Computed values

At the HSE06 level, the Ge_2O≡Ge• dangling bond with added NH2, near the GeO2/Ge(001) interface (depth in Ge = 0.8 Å, relative to interface 1) (remark: one site in one model; shallow levels aren't counted; a lower structure may be missing; the passivant also bonds to other atoms; its depth differs with its charge) shows a stable defect charge state q from VBM to CBM of Ge of 0.00 e.